{"compound": "clean (100)-oriented TiN surface", "system": "surface Ti atom (bonded to 5 N, and to Cl of the adsorbate; 0.1 Å below the adsorbate-free surface's top heavy atom; one of 4 alike) beside intact adsorbed SiCl4, coverage 0.86 per nm²", "method": "RPBE ΔSCF on r2SCAN+rVV10 geometries", "remark": "its lab check passed, but had no case like this; at best metastable, as a reacted form is lower", "Ti 2p3/2 relative binding energy (substrate line set to zero) [eV]": 0.01}
{"compound": "bare, unpassivated (001) surface of the C54 polymorph of TiSi2", "system": "surface Ti atom (bonded to 8 Si, and to C of the adsorbate; level with the adsorbate-free surface's top heavy atom) beside reacted GaEt3 (split into C4H10Ga (on Si and Ti) and C2H5 (on Si and Ti)), coverage 0.64 per nm²", "method": "RPBE ΔSCF on r2SCAN+rVV10 geometries", "remark": "its lab check passed, but had no case like this; the thin slab distorts; the surface is metastable, as it has a lower form; other products may be lower", "Ti 2p3/2 relative binding energy (substrate line set to zero) [eV]": 0.36}